compound  case  functional  remark  binding energy (positive if bound) relative to 2 separate atoms of interstitial H 5.3 Å into the amorphous In3GaZn2O8 (Fermi level at the VBM of amorphous In3GaZn2O8) [eV]  binding energy (positive if bound) relative to 2 separate atoms of interstitial H 5.3 Å into the amorphous In3GaZn2O8 (Fermi level at mid-gap of amorphous In3GaZn2O8) [eV]  binding energy (positive if bound) relative to 2 separate atoms of interstitial H 5.3 Å into the amorphous In3GaZn2O8 (Fermi level at the CBM of amorphous In3GaZn2O8) [eV]
V_O + 2 H near the a-Al2O3/a-In3GaZn2O8 interface  6.7 angstroms inside the In3GaZn2O8 (amorphous) from interface 2  HSE06 hybrid DFT  one site in one model; the defect moves or rebonds away from this site; a lower structure may be missing; the passivant doesn't stay bonded at the defect; an unsure charge correction; not checked against measurements  -2.02  -2.02  -2.02